Calculated properties

Compound & Space group & System & Functional & Result \\
\hline
tetragonal HfOSi & #129 & - & DFT (LDA) & N(E) within ~0.4 eV of E$_F$ 0.187 states/eV per atom \\
rhombohedral Br$_4$CaSr & #166 & (11$\bar{2}$0) surface plane, 5.2 Å slab & DFT (LDA) & EA 1.75 eV \\
monoclinic NbO$_{10}$Ta$_2$V & #6 & - & DFT-PBEsol & volumetric mass density 5.987 g/cc; average nearest-neighbor distance ⟨d$_{NN}$⟩ 1.869 Å; unit-cell parameter a 6.656 Å; lattice parameter b 3.745 Å; cell length c 7.616 Å; β angle of the conventional unit cell 103.5 ° \\
hexagonal Si$_2$W & - & point defect $\mathrm{Mn_{W}}$, 1 out of 9 & DFT-PBEsol & energy of substitution 0.38 eV \\